Computed values

At the DFT-r2SCAN level, Sc3Pd4 (R-3) shows a bulk modulus of 121 GPa. At the an independent-particle absorption spectrum (r2SCAN, shifted to HSE06's gap) level, double perovskite Sr2AlTaO6 shows a calculated height of the onset of absorption above the band gap of 0.30 eV, a birefringence at 589 nm of 0.000 and a refractive index at 589 nm of 2.01. At the DFT-r2SCAN level, M′-type SmTaO4 (remark: 4f moments left out) shows a net magnetic moment of 0.00 μB per atom. According to G0W0@r2SCAN, Zr4AsTe5 (P3m1) (start: r²SCAN) has a quasiparticle weight Z at the Fermi level by G0W0 from r2SCAN of 0.696, a narrowing of the bands at the Fermi level by G0W0 from r2SCAN of -3 % and an occupied bandwidth by G0W0 from r2SCAN of 6.43 eV. At the r2SCAN+rVV10 level, a (10-12)-oriented surface of Sc3N2S (P6_3/mmc) shows a work function of 3.18 eV. At the r2SCAN+rVV10 level, ZrCu2Zn3 (P6/mmm) shows a ratio of the second-greatest to the greatest of the three principal plasma energies of 0.74, a share of sunlight that a flat surface absorbs of 39 %, a transmittance of daylight through a film 10 nm thick of 33 %, a plasmonic quality −ε1/ε2 at 633 nm of 0.49, a reflectance at 633 nm of 60 % and a contrast of the reflectance between polarisations at 633 nm of 4 points. At the r2SCAN+rVV10 level, La4Te7 (P-4b2) shows a density of 6.48 g/cm³, an energy above competing phases of 16 meV/atom, a cohesive energy of 4.87 eV/atom and a states at Fermi level of 0.14 per eV per atom. According to DFT-r2SCAN, a (110)-oriented surface of C11b WSi2 has a surface energy of 2.44 J/m².